Task: estimate the rSCAN result for SnSiSe4 (Cmmm).
Answer: DOS near EF (about ±0.2 eV) 0.227 states/eV per atom

Q: What does DFT (LDA) give for SrNbO2Se (No. 123)?
A: The DOS near EF (about ±0.2 eV) is 0.305 states/eV per atom.

Q: What does WC give for IrRhCo2 (No. 8) (-1% strain applied along the [010] axis)?
A: The DOS near EF (about ±0.2 eV) is 1.439 states/eV per atom, the average vF is 3.086 10⁵ m/s, the spin polarisation in the vicinity of the Fermi level is -2.11 % and the highest spin magnetic moment among all atomic sites is 1.137 μ_B.

Task: estimate the DFT-PBEsol result for hcp Ru (No. 194) (at 16 gigapascals).
Answer: DOS near EF (about ±0.2 eV) 0.747 states/eV per atom

Q: What does DFT-PBEsol give for BiSc2InN4 (No. 123) ((001)-plane biaxial strain: -1%)?
A: The DOS near EF (about ±0.2 eV) is 0.140 states/eV per atom, the strain-induced change in total energy is 3.334 meV per atom and the average in-plane stress (tensile positive) is -3.861 GPa.

Q: What does BLYP give for A15 V3Sn (Pm-3n) (+1% biaxial strain in the (001) plane)?
A: The DOS near EF (about ±0.2 eV) is 1.475 states/eV per atom.

Task: estimate the DFT (LDA) result for Co3Ir (No. 123).
Answer: DOS near EF (about ±0.2 eV) 1.382 states/eV per atom, average vF 2.925 10⁵ m/s, spin polarisation in the vicinity of the Fermi level -17.97 % and highest spin magnetic moment among all atomic sites 1.708 μ_B

Task: estimate the DFT (LDA) result for C15 HfV2 (Fd-3m) (-2% biaxial strain in the (001) plane).
Answer: DOS near EF (about ±0.2 eV) 1.942 states/eV per atom